Simulation summary

At the rev-vdW-DF2 level, Si2H6 adsorbed on Si-terminated C54-TiSi2(111) precovered with 1.7 C6H6 per nm² (1.82 nm² cell) (remark: an adsorbed state may be short-lived; it may split as it lands) shows a smallest bond length between Si of the adsorbate and Ti of the surface of 2.74 Å, a nearest-neighbor distance from adsorbate Si to surface Si of 2.86 Å, a smallest bond length between H of the adsorbate and Si of the surface of 1.76 Å, a smallest bond length between H of the adsorbate and Ti of the surface of 1.86 Å, a longest Si–H bond in the adsorbed species of 1.90 Å and a Si–Si bond distance in the adsorbate of 2.36 Å.